Bi₂Sb₂S₃ in #166 was studied in LDA (remark: without LO-TO splitting), where its highest phonon wavenumber at q = 0 (without LO–TO splitting) equals 245 1/cm.

In the lab, Si0.5Ge0.5 (alloy, amorphous) shows an optical gap of 1.45 eV (film, hydrogenated a-Si,Ge:H, about 50 at.% Ge, glow discharge, Tauc plot). Within HSE06, zinc-blende Si₀.₅Ge₀.₅ in #216 is found to have a calculated band gap of 1.13 eV.

Within r²SCAN, BeMgCd₂Te₄ in #111 (+0.8% equibiaxial strain in (001)) is found to have a perpendicular strain ε⊥ along the (001) normal of -1.015 %.

Within PBEsol, InGa4P2Bi3 in I-4m2 is found to have a DOS near EF (about ±0.2 eV) of 0.101 states/eV per atom.